DFT results

| compound | case | theory | remark | result |
|---|---|---|---|---|
| N on O's site with added H near the interface of amorphous Al2O3 on β-Ga2O3(-201) | 3.3 Å into the β-Ga2O3 from interface 1 | TASK | one site in one model; a metastable level in HSE06; the passivant doesn't stay bonded at the defect; its depth differs with its charge; the same calculation in HSE06 missed its lab check | (+4/+3) trap energy level above the β-Ga2O3 valence band (E_T − E_V) 0.39 eV |
| N on O's site with added H near the interface of amorphous SiO2 on β-Ga2O3(-201) | 3.1 Å into the β-Ga2O3 from interface 1 | DFT-HSE06 | one site in one model; the passivant doesn't stay bonded at the defect; this method missed its lab check | (+2/0) trap energy level above the β-Ga2O3 valence band (E_T − E_V) 1.13 eV |